Calculated properties

CuZn₂Zr₃ [P4/mmm, #123] by LDA => electronic density of states near the Fermi level (within about 0.2 eV) 0.728 states/eV per atom
wolframite-type gallium tantalate, (001)-plane biaxial strain: -1.2% by HSE06 => calculated smallest direct gap 5.431 eV, strain energy 3.760 meV atom⁻¹, average in-plane stress (tensile positive) -4.829 GPa
ordered Ge₀.₅Si₂.₅C [Pmm2, #25], uniaxial strain ε = +1.2% along [100] by PBEsol => lowest Γ-point phonon frequency excluding acoustic modes (imaginary reported as negative) 84.26 cm⁻¹
Cu₂Ir₂Rh [C2/m, #12] by PET-OMat-S (machine-learned potential) => lowest Γ-point phonon frequency excluding acoustic modes (imaginary reported as negative) 56.82 cm⁻¹
Mg2Pb2SSe3 [P3m1], on the lattice of Mg2Cd2SSe3 by HSE06 => lowest Γ-point phonon frequency excluding acoustic modes (imaginary reported as negative) -36.91 cm⁻¹
GePt₂Si₅Sr₂ [Amm2, #38] by HSEsol => calculated band gap Eg 0.00 eV
AuLa₂Si [Amm2, #38] by PBEsol => compression modulus 65 GPa
Al₂Mn₅ [R3̄m, #166] by HSE06 => calculated band gap Eg 0.00 eV
Ca₃S₂Te [P3̄m1, #164], (0001)-plane biaxial strain: -0.75% by PET-OMat-S (machine-learned potential) => strain energy 0.860 meV atom⁻¹, average in-plane stress (tensile positive) -0.708 GPa
CdHgZn2S4 [Amm2] by Stillinger-Weber (force field) => Hill-averaged shear modulus GH 27.63 GPa, isotropic Young's modulus in the Voigt–Reuss–Hill (VRH) scheme 73.92 GPa, νH 0.338, longitudinal sound velocity vl (polycrystalline) 4.595 km s⁻¹, vt (polycrystal) 2.275 km s⁻¹, θD^el 270.3 K
lithium sodium sulfate (NaLiSO₄) [I4̄, #82] by HSE06 => calculated smallest direct gap 7.556 eV
AlGa₂NP₂ [Imm2, #44] by revPBE0 => calculated band gap Eg 1.90 eV
Al₂Mn₃Nb [P4/mmm, #123], with the lattice vectors of HfAl₂Mn₃ by LDA (VWN) (remark: doubtful: the result may owe much to the strain of another method's geometry) => net spin moment 0.74 μB/atom
AuZn₅ [P6̄2m, #189], ε_biax = -1.5% in the (0001) plane, all other strains zero by MACE-MPA-0 (machine-learned potential) => lowest Γ-point phonon frequency excluding acoustic modes (imaginary reported as negative) 65.45 cm⁻¹
GeNi₂Ru₂Si₃Sr₂ [C2, #5] by PBEsol (remark: without LO-TO splitting) => ω_max(Γ) 410 cm⁻¹
As₃In₄N [Amm2, #38] by SevenNet-0 (machine-learned potential) (remark: without LO-TO splitting) => ω_max(Γ) 390 cm⁻¹
BaMgSe₄Ti [P4/nbm, #125] by r2SCAN => formation energy per atom -1.64 eV per atom
Fr3CsAt4 [Im-3m] by PBEsol => compression modulus 12 GPa
NbTa₂ [I4/mmm, #139] by r2SCAN => elastic stiffness constant C13 158.1 GPa, elastic stiffness constant C33 271.0 GPa, elastic stiffness constant C44 55.53 GPa, νH 0.369, longitudinal sound velocity vl (polycrystalline) 4.392 km s⁻¹, vt (polycrystal) 2.003 km s⁻¹
Mo₅W [Cmmm, #65] by HISS (remark: doubtful: the k-mesh, or the interpolation on it, may be too coarse) => electronic density of states near the Fermi level (within about 0.2 eV) 0.388 states/eV per atom
CaSe₃TeZn₃ [R3m, #160] by DSH => calculated smallest direct gap 2.340 eV
LaCuO3 [R-3c], +2.4% uniaxial strain along [11-20], other dimensions held by MS2 => electronic density of states near the Fermi level (within about 0.2 eV) 0.263 states/eV per atom
CaMg2S3 [Immm] by r2SCAN => harmonic average of the effective mass of holes over crystal directions 0.572 m_e
silicon carbide (SiC) [C2/m, #12], uniaxial strain ε = -3.6% along [100] by PBEsol => lowest Γ-point phonon frequency excluding acoustic modes (imaginary reported as negative) 208.4 cm⁻¹
N₂TaZr [P6̄2m, #189] by rMS-RPBEl => electronic density of states near the Fermi level (within about 0.4 eV) 0.508 states/eV per atom
F₆SnSr [R3̄m, #166] by r²SCAN+rVV10 => cell volume per atom 13.5 Å3/atom
BaCrF₆ [R3̄m, #166], under 4 GPa pressure by r2SCAN (remark: doubtful: the run may have ended in a false, metastable or unconverged electronic or spin state) => lowest Γ-point phonon frequency excluding acoustic modes (imaginary reported as negative) -656.0 cm⁻¹
ordered Mg₀.₄Cd₀.₆S [R3m, #160], ε_biax = +1.5% in the (0001) plane, all other strains zero by MS1 => calculated band gap Eg 2.12 eV
cinnabar mercury telluride, sheared by +1.2% between the [112̄0] and [0001] axes by PBEsol+D3(BJ) => strain energy 0.313 meV atom⁻¹, shearing stress (τ) 0.302 GPa
Cs₂SnTe₄Zn₂ [C2/m, #12] by SCAN+rVV10 => calculated smallest direct gap 1.020 eV
AgBi₂In₂Pd [F222, #22] by PET-MAD-S 1.6 (machine-learned potential) => lowest Γ-point phonon frequency excluding acoustic modes (imaginary reported as negative) 43.95 cm⁻¹
Al2CO [R-3m] by r²SCAN50 => cell volume per atom 9.6 Å3/atom